Calculated properties

At the RPBE level, Y grain-boundary diffusion in fcc Rh along the Σ5 (210)[001] symmetric tilt boundary (remark: the same calculation in r2SCAN missed its lab check) shows an E_segr vs the solute in its ground-state site in bulk Rh (<0 = bound) of -1.88 eV.
At the DFT (PBEsol) level, diffusive transport of boron along the Rh(111)/TiN(111) coincidence interface (TiN terminated by Ti) (matched at 16:13 surface cells, rotated by 13.9°, TiN strained by -0.4% and -0.4%) (remark: the same calculation in r2SCAN missed its lab check; an idealized interface) shows an E_segr vs the solute in its ground-state site in bulk Rh (<0 = bound) of -0.32 eV.